crystal	space group	theory	density of electronic states at ε_F [per eV per atom]
triclinic Ni-Cu-Al compound Ni2Cu3Al3	P-1, #2	r²SCAN	0.31
monoclinic La6Ge2Se3S	C2/m, #12	r2SCAN+rVV10	0.32
monoclinic Zn-Ga compound Zn3Ga7	C2/m, #12	r²SCAN	0.34
orthorhombic hafnium zinc nitride Hf4ZnN2	Cmcm, #63	r²SCAN	0.26
hexagonal Eu-Tl compound EuTl2	P63/mmc, #194	r²SCAN	0.20
orthorhombic cesium ruthenium osmium oxide CsRuOsO6	Imma, #74	r²SCAN	0.22
monoclinic Mg-In-Sn compound Mg5In5Sn2	C2/m, #12	r²SCAN	0.37
tetragonal barium scandium oxide Ba2ScO4	I4/mmm, #139	r²SCAN	0.62
orthorhombic Ca-In-Ga compound Ca3In2Ga9	Immm, #71	r²SCAN	0.34
orthorhombic Mo-Zn compound MoZn5	Cmmm, #65	r²SCAN	0.36
tetragonal Sc-Co-Cu compound Sc2CoCu	P4/mmm, #123	r²SCAN	0.52
trigonal Ba-Rh-Pd compound Ba6RhPd	P-31c, #163	r²SCAN	0.66
monoclinic Hf4PS5	C2/m, #12	r²SCAN	0.32
hexagonal Zr4InPN2	P-6m2, #187	r²SCAN	0.29
orthorhombic Y-Pt-Cu compound Y6Pt5Cu	Immm, #71	r²SCAN	0.58
Sc2Cu6Zn	P-3m1	r²SCAN	0.49